{"compound": "RbGeI3", "space_group": "Pm-3m", "method": "HSEsol", "theoretical minimum direct band gap [eV]": 0.58, "mass density [g/cm³]": 4.51, "energy above the lowest-energy combination of other phases [meV per atom]": 23}
{"compound": "NaCu3S2", "space_group": "#11", "method": "HSE06 hybrid DFT", "theoretical minimum direct band gap [eV]": 2.17}
{"compound": "CsCuCd2Se3", "space_group": "#40", "method": "HSE06 hybrid DFT", "theoretical minimum direct band gap [eV]": 0.73, "mass density [g/cm³]": 5.39, "energy above the lowest-energy combination of other phases [meV per atom]": 46}
{"compound": "NaSc2InSe4", "space_group": "#12", "method": "HSEsol", "theoretical minimum direct band gap [eV]": 1.56, "mass density [g/cm³]": 4.76}